{"compound": "KLiZn3O4", "space_group": "Cm, no. 8", "method": "evGW@r2SCAN", "calculated minimum direct band gap [eV]": 4.462}
{"compound": "MoCr5AlGa", "space_group": "Pmm2, no. 25", "system": "+2.4% biaxial strain in the (001) plane, other dimensions held", "method": "GAM", "calculated Eg [eV]": 0.00}
{"compound": "Pb5CdSe6", "space_group": "C2/m, no. 12", "method": "PET-OMat-S (machine-learned potential)", "formation energy per atom [eV atom⁻¹]": -0.54}
{"compound": "indium sulphide (In2S3)", "space_group": "Cc, no. 9", "system": "-1.5% uniaxial strain along [010]", "method": "PBEsol+D3", "electron effective mass [m_0]": 0.22}
{"compound": "In4Ga2P5As", "space_group": "P3m1, no. 156", "method": "evGW@r2SCAN", "calculated minimum direct band gap [eV]": 1.048}
{"compound": "Ag3TaSeTe3", "space_group": "R3m, no. 160", "method": "revM11", "calculated Eg [eV]": 4.45}
{"compound": "Pd2Pt6Zr", "space_group": "Imm2", "method": "hybrid DFT (HSE06)", "formation energy per atom [eV atom⁻¹]": -0.61}
{"compound": "TiPd3", "space_group": "I4/mmm", "method": "DFT-PBEsol", "density of electronic states g(E) within roughly 0.2 eV on either side of the Fermi level [states/eV per atom]": 0.546, "Fermi velocity averaged over the Fermi surface [10⁵ m/s]": 3.442}
{"compound": "BeCN2", "space_group": "I-42d, no. 122", "method": "mBEEF", "volume per atom [Å^3/atom]": 9.5}
{"compound": "Sc2V2O7", "space_group": "C2/m", "system": "spins ferromagnetic", "method": "SOGGA", "formation energy per atom [eV atom⁻¹]": -2.93}
{"compound": "Cd2HgS2Se", "space_group": "Imm2, no. 44", "method": "vdW-DF", "Voigt–Reuss–Hill shear modulus [GPa]": 12.35, "VRH Young's modulus [GPa]": 33.97, "Poisson's ratio from the Hill-averaged bulk and shear moduli": 0.375, "polycrystalline P-wave velocity [km/s]": 3.380, "polycrystalline transverse sound velocity [km/s]": 1.511}
{"compound": "Ba4Mg3Li", "space_group": "P4/mmm, no. 123", "method": "hybrid DFT (HSE06)", "frequency of the lowest Γ-point optical mode (negative values denote imaginary frequencies) [1/cm]": 32.66}
{"compound": "ordered MgSe0.125Te0.875", "space_group": "Pmm2, no. 25", "method": "hybrid DFT (HSE06)", "electron effective mass [m_0]": 0.21}
{"compound": "helium (He)", "space_group": "Fm-3m, no. 225", "method": "MS-PBEl", "calculated minimum direct band gap [eV]": 19.52}
{"compound": "cubic palladium diselenide", "method": "SG4", "density of electronic states g(E) within roughly 0.4 eV on either side of the Fermi level [states/eV per atom]": 0.561}
{"compound": "Ti2HfVN4", "space_group": "R3m", "system": "+1.5% biaxial strain in the (0001) plane", "method": "DFT (r2SCAN)", "cell parameter a [Å]": 3.091, "lattice constant c [Å]": 29.09, "density ρ [g cm⁻³]": 7.888, "average distance from each atom to its closest neighbor [Å]": 2.146, "distance from vanadium to the closest atom in its first coordination shell [Å]": 2.117, "maximum first-shell V–neighbour separation r_max [Å]": 2.144}
{"compound": "CoWAs2", "space_group": "P6_3/mmc, no. 194", "method": "DFT (LDA)", "density of electronic states g(E) within roughly 0.2 eV on either side of the Fermi level [states/eV per atom]": 0.513}
{"compound": "GeSi6C3", "space_group": "R3m, no. 160", "method": "GFN1-xTB (tight binding)", "density of electronic states g(E) within roughly 0.2 eV on either side of the Fermi level [states/eV per atom]": 0.206}
{"compound": "CsNa2Bi", "space_group": "R-3m, no. 166", "method": "PET-OMat-S (machine-learned potential)", "formation energy per atom [eV atom⁻¹]": -0.35}
{"compound": "As2SSe2", "space_group": "R-3m, no. 166", "system": "at 8 GPa", "method": "PBEsol+D3(BJ)", "calculated Eg [eV]": 0.00, "measured": "As2SSe2 (amorphous) at ambient pressure: optical gap 1.62 eV (298 K, photon energy where absorption coefficient is about 8 cm-1, optical transmission)"}
{"compound": "Pd3Fe7", "space_group": "C2/m, no. 12", "system": "no spin", "method": "MVS", "density of electronic states g(E) within roughly 0.4 eV on either side of the Fermi level [states/eV per atom]": 1.949}
{"compound": "Sc5HfLi4", "space_group": "P4/mmm, no. 123", "system": "on the lattice of Sc5HfCu4", "method": "PET-OMat-S (machine-learned potential)", "C44 [GPa]": 40.53, "Poisson's ratio from the Hill-averaged bulk and shear moduli": 0.316, "polycrystalline P-wave velocity [km/s]": 5.125, "polycrystalline transverse sound velocity [km/s]": 2.656, "Debye temperature ΘD from the average sound velocity [K]": 335.5}
{"compound": "Al4P3As", "space_group": "R3m", "system": "on the lattice of Ga4P3As", "method": "DFT (r2SCAN)", "ε(0)": 9.6}
{"compound": "BaLa2Ir", "space_group": "R-3m, no. 166", "system": "+1% biaxial strain in the (0001) plane", "method": "LDA (VWN)", "density of electronic states g(E) within roughly 0.2 eV on either side of the Fermi level [states/eV per atom]": 0.907}